Simulation summary

amorphous InGaZnO4 (cooled at 3 K/ps), O atom (of a hydroxyl; neighbours Zn at 1.95 Å (which has 4 O), In at 2.17 Å (4 O); H at 0.984 Å; 0.98 Å from the defect) at interstitial H (charge -1; as a hydroxyl; nearest metals Ga at 2.5 Å, Zn at 2.5 Å, In at 2.6 Å, In at 2.6 Å and Zn at 3.3 Å) by r²SCAN (remark: such values missed their lab check; a learned potential made the glass; it may ionize in a larger cell; metals trap two of the electrons, and in HSE06 such forms are almost never as stable as charge +1) → C_Q(¹⁷O) -4.40 MHz, quadrupolar asymmetry parameter η_Q 0.77
amorphous SiO2 with 4.1 OH/nm², reaction O-[C6H15Si]* + HfCl4 → O-HfCl3* + [C6H15Si]Cl at a full inhibitor layer of butyl(dimethylamino)dimethylsilane (bound by SiMe2(nBu)(NMe2) + H* → SiC6H15* + C2H7N; 2.1 per nm²), 1.45 nm² cell by r2SCAN+rVV10 (remark: not checked against measurements; one patch of a glass that a learned potential made; the slab has a lower form) → apparent barrier (transition state vs. separated reactants) 1.24 eV, energy barrier with respect to the adsorbed state 2.04 eV, final-state energy with products adsorbed, relative to reactants at infinite separation 0.46 eV, ΔE, separated reactants → separated products 0.73 eV